Compound, Functional, Hf-N distance in the transition state (breaking bond) [Å], Magnitude of the transition state's imaginary frequency (rigid slab) [cm-1], Net Bader charge on the adsorbate in the transition state [e], Zero-point correction to the forward barrier [eV]
Hf(NH₂)Cl₂* → HfCl₂* + NH₂* on Hf/N-terminated HfN(100), rev-vdW-DF2, 3.15, 201, -0.87, -0.02